First-principles data

Task: estimate the DFT (PBEsol) result for a neutral Mn-on-Fe antisite (site 2 of 3) in orthorhombic MnFe$_{3}$B$_{4}$ (space group Pmm2, orthorhombic) (32-site supercell, all Δμ = 0 relative to the elemental phases).
Answer: energy of formation -0.2 eV

Q: What does DFT (r2SCAN) give for Cl at the Se position (site 5 of 5) in trigonal ordered Hf$_{0.75}$Ti$_{0.25}$Se$_{1.25}$Te$_{0.75}$ (space group P3m1, trigonal) (doped with 20% chlorine)?
A: The D(E) averaged from about 0.4 eV below to about 0.4 eV above E$_{F}$ is 0.397 states/eV per atom.